Simulation summary

Q: What does harmonic transition-state theory on RPBE//rev-vdW-DF2 give for the reaction SiC(CH3)(NCH3)2* → Me-amd* + Si* on Ni/Si-terminated NiSi(010) (axes b < a < c) (Me-amd: N,N'-dimethylacetamidinate)?
A: The log10 of the backward rate constant in s⁻¹ (300 °C, per site at unit coverages) is -0.3.

Q: What does r2SCAN+rVV10 give for WF6 adsorbed on α-quartz SiO2(10-10) with 7.6 vicinal silanols per nm² (coverage 0.76 per nm², intact)?
A: The net Bader charge on the adsorbate is -0.02 e and the vacuum level shift on adsorption is -0.05 eV.

Task: estimate the r2SCAN+rVV10 result for the reaction Ga(C2H5)3(g) → Ga(C2H5)2* + C2H5* (dissociative adsorption; Ga(C2H5)2 goes to the P atom and C2H5 to the In atom) at two bonded surface atoms (bare In and bare P) on clean InP(110) surface (1.47 nm² cell) (remark: its k-points omit Γ, so the gap may be too wide).
Answer: highest occupied level of the slab (before the step, relative to vacuum) -5.61 eV and lowest unoccupied level of the slab (before the step, relative to vacuum) -3.66 eV

Q: What does PBEsol on HSE06 geometries give for the hydrogen–aluminum complex (H_i–Al_Hf) in ordered Hf0.5Zr0.5O2 (Pc) (polar orthorhombic phase, Hf and Zr in alternate (001) planes, charge +1, spin 1/2, about C1 symmetry, nucleus: O with 1 Hf at 2.13 Å, 1 Al at 2.14 Å and 1 Zr at 2.28 Å, with the most spin) (remark: a lower, rearranged state exists)?
A: The isotropic ¹⁷O hyperfine coupling a is -24.7 MHz, the axial ¹⁷O hyperfine coupling b (A∥ = a + 2b) is -85.5 MHz, the quadrupole coupling eQVzz/h of ¹⁷O is -8.50 MHz and the net spin on the atom (in its Voronoi cell) is 0.570 electrons.

Q: What does HSE06 on r2SCAN geometries give for an O atom (bonded to 2 In and 1 Ga at 1.80 to 2.10 Å) in amorphous In-Ga oxide (In:Ga = 1:1) (defect-free, quenched sample 6) (remark: such values missed their lab check; a learned potential made the glass)?
A: The quadrupole coupling C_Q of ¹⁷O is 3.96 MHz.

Task: estimate the LC-ωPBE-D3(BJ)/SMD//B3LYP-D4 result for the aqueous cleavage of the Ga-O bond of Ga(OH)2(H2O)-OSn(OH)3 (a cluster model of an oxide of In, Ga, Zn or Sn, such as IGZO or ITO) by oxalic acid (3 further explicit waters, etchant at 1 mol/L, a path on which the metal first binds the new group) (remark: this method missed its lab check; includes the metal's uptake of water; the metal may hold too few waters; forms with a further bridge, which can be much lower, were left out).
Answer: Gibbs energy of the reactant complex relative to the separated reactants (25 °C) -77.8 kJ/mol, Gibbs energy of the first intermediate relative to the separated reactants (with the bond whole and a new group other than water on the metal, 25 °C) -85.4 kJ/mol and Gibbs energy of the third transition state relative to the separated reactants (Ga-O breaks, 25 °C) -74.9 kJ/mol

Q: What does DD-r2SCAN + one-dimensional multiphonon theory with HSE06 coupling give for a hydrogen interstitial (H_i) in cubic boron arsenide (net spin 1 μB at charge 0 and 0 μB at charge -1, in a metastable form at charge 0) (remark: from an extrapolated curve; such values missed their lab check badly, and real capture can be far faster)?
A: The direct multiphonon capture cross-section at 300 K (electron capture at charge 0) is 5.5e-20 cm².

Q: What does r2SCAN on HSE06 geometries give for the fluorine–boron complex (F_i–B_Si) in 4H-silicon carbide (4H polytype, charge -1, spin 1/2, on the quasi-cubic site of Si, about C1 symmetry, nucleus: F with 1 B at 1.39 Å, part of the defect, 1.9 Å from the atom with the most spin) (remark: this charge is never the stable one; in a test radical the isotropic part was over 25% off the all-electron value)?
A: The isotropic ¹⁹F hyperfine coupling a is 1238 MHz and the axial ¹⁹F hyperfine coupling b (A∥ = a + 2b) is 123 MHz.

Task: estimate the r²SCAN result for V on Zr's site in amorphous Ru50Zr50 (mean over sites) (remark: this method missed its lab check; a learned potential made the glass; only 1 site gave a value; sites were chosen for an easy hop of the host's atom).
Answer: activation energy of the vacancy hop relative to Zr's own (barrier difference less binding) 0.36 eV

Task: estimate the r²SCAN result for the fluorine–vacancy complex (F_i–V_Ge) in alpha-germanium (at the measured lattice, charge +1, Cs symmetry, local vibrational mode: the only one, mainly a stretch of Ge-F) (remark: the cell may be too small; may depend on the cell's size and k-points).
Answer: share of the mode's kinetic energy (on the defect's F) 0.78, share of the mode's kinetic energy (on a Ge 1.83 Å from the defect's F) 0.22 and angle of the motion from a ⟨111⟩ direction (for the defect's F) 12 degrees

Q: What does RPBE//r2SCAN+rVV10 give for the etch reaction SnF4(s) + 3 H2O(g) → SnF(OH)3(g) + 3 HF(g) of SnF4 in its bulk form (I4/mmm) (remark: only r2SCAN+rVV10 has a lab check's verdict)?
A: The overall reaction energy per atom removed is 1.11 eV.

Task: estimate the PBEsol on HSE06 geometries result for a Ga vacancy with added H (charge -2; 3.0 Å into the amorphous InGa3Zn2O8 from the interface; nearest its centre are H at 0.4 Å, O at 1.2 Å and O at 1.9 Å) in a stack of amorphous InGa3Zn2O8 capped with amorphous HfO2 (remark: atoms' shifts narrowly missed their lab check; one small model of the interface; includes a wider rearrangement of the stack; an unsure alignment).
Answer: initial-state Ga 2p binding-energy shift caused by the defect (mean over 2 atoms 3.3 Å from the defect's centre) -0.48 eV, initial-state O 1s binding-energy shift caused by the defect (one atom 3.3 Å from the defect's centre) -0.17 eV, initial-state O 1s binding-energy shift caused by the defect (one atom 3.5 Å from the defect's centre) -0.40 eV, initial-state Hf 4f binding-energy shift caused by the defect (one atom 3.7 Å from the defect's centre) 0.07 eV and initial-state Ga 2p binding-energy shift caused by the defect (one atom 3.9 Å from the defect's centre) -0.09 eV